rev-vdW-DF2 predicts that Ti(CH3)Cl* → Ti(CH3)* + Cl* over Al-terminated Al3Ti(110) in the presence of 5.7 Al(CH3) per nm² (1.4 nm² surface supercell) (remark: the layer has a lower arrangement that the search missed; the barrier may be too high, as the path starts above the reactants' lowest state; the layer rearranges into a higher form than its reference, and a lower one may exist; the search may have missed a lower arrangement of the layer) has a Ti-Cl separation at the saddle point for the dissociating bond of 3.84 Å, a magnitude of the imaginary frequency at the transition state in the rigid-slab approximation of 19 1/cm and a zero-point energy correction to the forward activation energy of -0.02 eV.

rev-vdW-DF2 gives the reaction Ti(HCl)(NH2)CpCl* → Ti(NH2)CpCl* + HCl* on N/Ti-terminated TiN(100) (remark: close to its periodic image, so may depend on the cell's size; a reactant or product has no intact minimum) a Ti-Cl separation at the saddle point for the dissociating bond of 3.68 Å, a magnitude of the imaginary frequency at the transition state in the rigid-slab approximation of 43 1/cm, a Q_ads^TS (Bader, net) of -0.56 e and a zero-point energy correction to the forward activation energy of 0.03 eV.